Computed values

| Compound | Functional | Remark | Molar enthalpy of reaction at 298 K [kJ mol⁻¹] |
|---|---|---|---|
| the gas-phase reaction CH3C(CH3)2CH3 → CH3C(CH2)(CH3)CH3 + H | r2SCAN-D4//PBE0-D3(BJ) | not checked against measurements | 407.2 |
| gas-phase reaction Al(CH3O)(CH3)2 → Al(CH3O)(CH3) + CH3 | rev-vdW-DF2//PBE0-D3(BJ) | not checked against measurements | 326.5 |